hcp Cu, (0001) face, slab thickness = 10.3 Å
functional: DFT-PBEsol
surface energy per unit area: 1.6 J/m²
expt.: Cu (Fm-3m): mean surface energy = 1.75 J/m² (in ultra high vacuum or helium)

cubic C (Fd-3m, cubic), substitutional B atom, 1 out of 32
functional: DFT-PBEsol
substitutional energy: 1.1 eV

Pb2LaNbS6 (Pmm2)
functional: DFT-PBEsol
remark: doubtful: the gap is so narrow that the bands may be inverted
electron band mass: 0.38 m₀

face-centered cubic Ir, neutral C interstitial, simulation box of 27 atoms
functional: DFT-PBE
remark: doubtful: the average over energy may be far from the value at the Fermi level itself, and can even change the other way
density of states within about 0.4 eV of the Fermi energy: 0.904 states/eV per atom

monoclinic PtCu5 (C2/m, monoclinic), (100) face, slab thickness = 12.9 Å
functional: DFT-PBEsol
D(EF): 0.365 states/eV per atom

monoclinic Li3AlGa2O6 (C2/m, monoclinic)
functional: DFT-PBE
volumetric mass density: 4.417 g/cc
mean NN distance: 2.003 angstrom
a-axis lattice constant: 5.037 angstrom
unit-cell edge length b: 8.724 angstrom
cell parameter along the c axis: 5.129 angstrom
cell angle beta (conventional cell): 109.1 degrees

orthorhombic AlGaZnO4 (Imma, orthorhombic), Au dopant on a Zn site, 1 out of 4
functional: PBE0
calculated largest Eg near the Fermi energy: 2.072 eV
calculated energy gap between occupied and unoccupied states: 0.000 eV
total magnetic moment per cell: 1 Bohr magnetons
maximum local spin moment: 0.400 Bohr magnetons

face-centered cubic Ag, (001) face, slab thickness = 4.1 Å
functional: revPBE
surface energy per unit area: 0.7 J/m²
expt.: Ag (Fm-3m): mean surface energy = 1.14 J/m²

orthorhombic WMoSe3Te (Pmn2_1, orthorhombic)
functional: rev-vdW-DF2
remark: doubtful: it includes the strain energy of another functional's geometry
ΔEf: -0.5 eV atom⁻¹

Zr2InC MAX phase, (10-10) face, slab thickness = 11.5 Å
functional: DFT-PBEsol
mean NN distance: 2.453 angstrom
film thickness measured between the outermost atomic centers: 10.22 angstrom
shortest interatomic distance: 2.181 angstrom

hexagonal Tl2VCS (P-6m2, hexagonal)
functional: SevenNet-l3i5 (machine-learned potential)
G_VRH: 27.32 GPa
Young's modulus (Voigt–Reuss–Hill average): 73.49 GPa
stiffness matrix element C11: 148.4 GPa
stiffness matrix element C12: 115.1 GPa
stiffness matrix element C13: 12.81 GPa
stiffness matrix element C33: 151.7 GPa

trigonal MoGaSi (P3_212, trigonal), (0001) face, slab thickness = 11.0 Å
functional: DFT-PBE
mean NN distance: 2.573 angstrom
film thickness measured between the outermost atomic centers: 9.104 angstrom
shortest interatomic distance: 2.492 angstrom

Hf2ZrTiO8 (I-4), neutral O vacancy (4-fold site), 24-atom cell
functional: DFT-PBEsol
calculated largest Eg near the Fermi energy: 2.504 eV
calculated energy gap between occupied and unoccupied states: 0.449 eV

LaAgZnAs2 (P3m1), (11-20) surface, 4.3 Å film
functional: PBE+D3(BJ)
valence band maximum below the vacuum level: 3.9 eV

tetragonal LiFeP (P4/nmm, tetragonal), (100) face, slab thickness = 7.3 Å
functional: DFT-PBE
remark: doubtful
workfunction: 4.2 eV

monoclinic Hf7ZrSi8 (C2, monoclinic)
functional: PET-OMat-S (machine-learned potential)
B0: 148 GPa